DFT results

When double perovskite La2LiO6Ta is calculated with HSEsol, the E_form is -3.31 eV atom⁻¹.

We ran r2SCAN on Ba3Ir2O9Zn in P63/mmc, hexagonal and found that its E_form is -1.94 eV atom⁻¹.

When Ga2TeS5 in P1 is calculated with r2SCAN+rVV10, the E_form is -0.44 eV atom⁻¹.

When AgO3Ta in R-3c, rhombohedral is calculated with r2SCAN, the E_form is -2.23 eV atom⁻¹.

We ran r2SCAN on HoPtSn in P-62m, hexagonal and found that its E_form is -1.19 eV atom⁻¹.

When CuLaSe2 in P21/c, monoclinic is calculated with r2SCAN, the E_form is -1.54 eV atom⁻¹.

When AlC2Cr2Ti in P63/mmc, hexagonal is calculated with r2SCAN, the E_form is -0.43 eV atom⁻¹.

When Bi2CaCd in P4/nmm, tetragonal is calculated with r2SCAN+rVV10, the E_form is -0.52 eV atom⁻¹.

We ran r2SCAN+rVV10 on Cu2RhTi in P4mm, tetragonal and found that its E_form is -0.31 eV atom⁻¹.

When ordered MgTe0.2Se0.8 in I-4m2, tetragonal is calculated with r2SCAN+rVV10, the E_form is -1.35 eV atom⁻¹.

We ran r2SCAN on BiDy3O3 in C2/m, monoclinic and found that its E_form is -3.08 eV atom⁻¹.

When GaNO3Zn3 in P3m1, trigonal is calculated with r2SCAN, the E_form is -1.39 eV atom⁻¹.

We ran r2SCAN on C3NZr4 in R-3m, rhombohedral and found that its E_form is -1.27 eV atom⁻¹.

When AlCo5Fe2 in Pbam, orthorhombic is calculated with r2SCAN, the E_form is -0.14 eV atom⁻¹.

We ran r2SCAN on matlockite-type BaFI and found that its E_form is -3.20 eV atom⁻¹.

We ran r2SCAN on Al20Gd11InO48 in F222, orthorhombic and found that its E_form is -3.45 eV atom⁻¹.

When InGaBi2 in I-42d is calculated with r2SCAN, the E_form is -0.05 eV atom⁻¹.

When AgScSe2 in P-3m1 is calculated with r2SCAN+rVV10, the E_form is -1.28 eV atom⁻¹.

When Pd4Zn3Al in I4/mmm is calculated with r2SCAN, the E_form is -0.66 eV atom⁻¹.

When O7Si2SrTi in P21/c, monoclinic is calculated with r2SCAN+rVV10, the E_form is -3.27 eV atom⁻¹.

We ran r2SCAN on HfZr4TiSi4 in P4/m and found that its E_form is -0.90 eV atom⁻¹.

When Ca6O8Ti in Fm-3m, cubic is calculated with r2SCAN, the E_form is -3.28 eV atom⁻¹.

We ran r2SCAN+rVV10 on Ba2O6PrRu in C2/m, monoclinic and found that its E_form is -2.70 eV atom⁻¹.

When Zn15Sn16BSb32 in P-4 is calculated with PBEsol, the E_form is 0.02 eV atom⁻¹.

When C4H4N8 in P21/c is calculated with r2SCAN, the E_form is 0.15 eV atom⁻¹.

We ran r2SCAN on AsGe3La2Ni4 in P4mm, tetragonal and found that its E_form is -0.76 eV atom⁻¹.

When GdO4V2 in I41/amd, tetragonal is calculated with r2SCAN+rVV10, the E_form is -2.98 eV atom⁻¹.

When BaCu2O8V2 in I-42d, tetragonal is calculated with r2SCAN+U, the E_form is -2.15 eV atom⁻¹.

When As10Cs13In6Nb2 in P-1, triclinic is calculated with r2SCAN+rVV10, the E_form is -0.63 eV atom⁻¹.

We ran r2SCAN+rVV10 on Ga3GeNa in I4mm, tetragonal and found that its E_form is -0.14 eV atom⁻¹.

We ran r2SCAN+rVV10 on AgCdAlS3 in Cm and found that its E_form is -0.83 eV atom⁻¹.

We ran r2SCANh on Br4Na2Zn in Pnma, orthorhombic and found that its E_form is -1.53 eV atom⁻¹.